Within r2SCAN, Cu7Ag (space group C2/m) is found to have a resistivity times mean free path along worst axis of 8.19 ×10⁻¹⁶ Ω m².

SnMnO$_4$ (space group I4$_1$md) was studied in HSE06, where its calculated band gap equals 2.40 eV.

MoVTe$_4$ (space group Cm) was studied in r²SCAN+rVV10, where its states at the Fermi level per eV per atom of its element (V 3d) equals 0.52, its states at the Fermi level per eV per atom of its element (Mo 4d) equals 0.48, its states at the Fermi level per eV per atom of its element (Te 5s) equals 0.010 and its states at the Fermi level per eV per atom of its element (Te 5p) equals 0.20.

Zn$_2$Mg$_3$As$_4$ (space group C2/m) was studied in r2SCAN, where its states at the Fermi level equals 0.16 per eV per atom.

NaCoC$_2$O$_6$ (space group R$\bar{3}$) was studied in r²SCAN+U, where its mean Bader charge (Na) equals 0.90 e, its mean Bader charge (Co) equals 1.64 e, its mean Bader charge (C) equals 2.38 e and its mean Bader charge (O) equals -1.22 e.

Within r²SCAN+rVV10, U$_2$Tl$_3$KS$_6$ (space group C2/m) is found to have a mean electron mass of 30.00 m_e.

Within r²SCAN shifted to the HSE06 gap, CuCaO$_2$ (space group P4/mmm) is found to have a refractive index at long wavelengths of 2.47, an electronic permittivity of 6.10, a refractive index at 589 nm of 2.76, a birefringence at long wavelengths of 0.758, a birefringence at 589 nm of 1.092 and an onset of direct absorption at 1 per μm of 3.21 eV.

Within r2SCAN, LaIrAl3 (space group I4mm) is found to have a states at Fermi level with spin-orbit coupling of 0.56 per eV per atom and a cohesive energy with spin-orbit coupling of 4.95 eV/atom.

CuPt$_{14}$W (space group P4/mmm) was studied in r2SCAN, where its mean Bader basin volume (W) equals 12.1 Å³, its mean Bader basin volume (Pt) equals 15.7 Å³ and its mean Bader basin volume (Cu) equals 9.9 Å³.

RbCoRhSe3 (space group P21/m) was studied in r2SCAN, where its quadrupole coupling size (Co) equals 42.0 MHz, its highest NQR line (Co) equals 8.52 MHz, its field gradient Vzz (Rh) equals 1.31 ×10²¹ V/m² and its field gradient's asymmetry (Rh) equals 0.47.

Within r²SCAN+rVV10, MgK$_3$Br$_6$ (space group Cmc2$_1$) is found to have an energy of formation of -1.62 eV/atom.

WNb$_2$Ta$_3$ (space group P2$_1$/m) was studied in r2SCAN, where its mean Bader charge (Ta) equals 0.09 e, its mean Bader charge (Nb) equals 0.29 e and its mean Bader charge (W) equals -0.86 e.